| Compound | Symmetry | System | Theory | Result |
|---|---|---|---|---|
| monoclinic AmSe2Cl2 | #12 | - | r2SCAN+rVV10 | exfoliation energy 10.2 meV/Å²; exfoliation energy 50 meV/atom; exfoliation energy from a better stacking 10.8 meV/Å²; layer work function 5.77 eV |
| LaGaO3 | Pm-3m | (221) surface, ending in half a plane of GaO2 over LaO | r2SCAN | filled surface states above valence top 0.21 eV; empty surface states below conduction bottom 0.97 eV; mean tensile surface stress averaged over directions 0.5 N/m |
| orthorhombic Nb2Pd3Se8 | #55 | substitutional Ti impurity at the Nb site, at the chemical potential limit most favorable to the defect | r2SCAN with HSE06 band edges | formation energy with Fermi level at valence band top (charge 0) 0.70 eV; formation energy with Fermi level at valence band top (charge -1) 0.80 eV |
| tetragonal LaIr2GaP | #129 | (100) surface plane, top layer LaIr2GaP, then LaIr2GaP | r2SCAN | tensile surface stress averaged over directions 3.0 N/m |